DFT results

compound & case & theory & remark & result \\
\hline
trimethylsilylated amorphous SiO$_2$ (2.1 OSi(CH3)3 nm⁻², 2.1 OH nm⁻²) & etch step (*O)3Si(OSi(CH3)3) + HCl(g) → (*O)3SiCl + Si(CH3)3(OH)(g) (HCl replacing OSi(CH3)3), initial d(Si-O) = 1.59, 1.61, 1.65, 1.65 Å at the reacting Si, 1.59 Å bond broken, cell area 1.45 nm² & r2SCAN+rVV10 & one patch of a glass that a learned potential made; one site of one small amorphous model & highest occupied orbital energy of the initial slab on the absolute vacuum scale -7.00 eV; LUMO level of the slab before the etch step (E$_{vac}$ = 0) -1.40 eV; slab HOMO energy vs. vacuum after reaction, with any gas-phase product removed -7.19 eV; E$_{LUMO}$ − E$_{vac}$ of the slab (after the step, any gaseous product desorbed) -1.52 eV \\
AlN(10-10), with one NH2 on each top Al and one H on each top N & etch step *Al + *NH2 + HCl(g) → *Al-Cl + NH3(g) (HCl turning NH2 into NH3; once the site has reacted with 1 HCl), 0.93 nm² cell & r2SCAN+rVV10 & includes the relief of any strain from the step before & slab HOMO energy vs. vacuum after reaction, with any gas-phase product removed -5.57 eV; E$_{LUMO}$ − E$_{vac}$ of the slab (after the step, any gaseous product desorbed) -1.81 eV; outward surface dipole change per cell from before to after the step, with any gas-phase product removed -0.07 e Å \\
β-Si3N4(0001) with 6.0 NH2 and 6.0 NH per nm² & reaction N-H* + AlH3(NEtMe2) → N-AlH2(NEtMe2)* + H2 (first ligand exchange), 1.50 nm² cell & r2SCAN+rVV10 & - & slab HOMO energy vs. vacuum after reaction (any gas-phase product removed) -3.94 eV; E$_{LUMO}$ of the reacted slab vs. vacuum (any gas-phase product removed) -0.40 eV; Δμ$_z$ per cell (z outward, surface after the step minus surface before, any gaseous product removed) 0.26 e Å \\
hydrogen-terminated germanium (111) with one Ge-H bond per top-layer atom & etch step (*Ge)3Ge• + BCl3(g) → (*Ge)3GeCl + BCl2(g) (the dangling bond taking Cl from BCl3), simulation box with 1.25 nm² in-plane area & r2SCAN+rVV10 & its k-points omit Γ, so the gap may be too wide & highest occupied orbital energy of the initial slab on the absolute vacuum scale -4.71 eV; LUMO level of the slab before the etch step (E$_{vac}$ = 0) -4.17 eV; slab HOMO energy vs. vacuum after reaction, with any gas-phase product removed -4.99 eV; E$_{LUMO}$ − E$_{vac}$ of the slab (after the step, any gaseous product desorbed) -3.50 eV \\